Calculated properties

An O atom (bonded to 2 Ga and 1 Zn; 2.92 Å from the defect) at an O vacancy (charge +2; the missing O was bonded to 1 In, 1 Ga and 2 Zn; nearest metals Zn at 2.2 Å, Zn at 2.4 Å, Ga at 2.5 Å, In at 2.6 Å and Ga at 3.5 Å) in am-InGaZnO4 was studied in LAK on r2SCAN geometries (remark: such values missed their lab check; a learned potential made the glass), where its ¹⁷O quadrupolar coupling constant C_Q equals 5.34 MHz.
an Ca atom dissolved interstitially in amorphous Ta3N5 (q = +2, cell-to-cell mean) was studied in DD-PBE0 on r2SCAN geometries (remark: not checked against measurements; a learned potential made the glass; a lower path may be missing), where its diffusion barrier for 10 Å of travel starting at the global-minimum site equals 4.96 eV.